Computed values

DFT (PBEsol) run on Na4CdAs2 in R-3m finished: mean atomic volume = 28 A^3/atom
r2SCAN+D3(BJ) run on NbTi2C3 in P-3m1, neutral hydrogen interstitial (H(i)), 24-atom cell, from the pure elements finished: E_f = 1.1 eV